DFT results

| Crystal | Case | Functional | Remark | Result |
|---|---|---|---|---|
| amorphous Hf2Si2O5N2 | one triplet O2 molecule, at one cell's lowest site, centred 2.46 Å from the nearest atom of the undisturbed glass, closest contact O to O 2.52 Å, at rest | r²SCAN+rVV10 | a learned potential made the glass; the search can miss sites where the gas takes an electron or reacts | Bader charge of the molecule -0.15 e; share of the free molecule's spin that stays on it 0.93; bond length in the molecule 1.229 Å; largest displacement of an atom of the glass 0.18 Å; strain energy of the glass 0.17 eV |
| amorphous-phase Zr2Al2O7 | one triplet O2 molecule, at one cell's bottleneck, in a ring of 3 Al, 3 Zr and 6 O atoms, centred 0.66 Å from the nearest atom of the undisturbed glass, closest contact O to Zr 2.18 Å, at the transition state | r²SCAN+rVV10 | a learned potential made the glass; bonds of the glass change; the search can miss sites where the gas takes an electron or reacts; for the intact gas, which may also react with the glass | Bader charge of the molecule -0.29 e; share of the free molecule's spin that stays on it 0.84; bond length in the molecule 1.273 Å; largest displacement of an atom of the glass 2.19 Å; strain energy of the glass 2.19 eV; strain energy that stays once the gas is removed 0.82 eV |